Simulation summary

r²SCAN+U predicts that Co1 Cr2 Mn1 O6 (#146) has an electric field gradient V$_{zz}$ at Co of 10.6 ×10²¹ V/m², an EFG asymmetry parameter η at the Co site of 0.00, a Co quadrupolar coupling constant C$_Q$ (absolute value) of 108 MHz, a highest nuclear quadrupole resonance frequency of cobalt of 23.1 MHz, an electric field gradient V$_{zz}$ at Mn of 0.66 ×10²¹ V/m² and an EFG asymmetry parameter η at the Mn site of 0.00.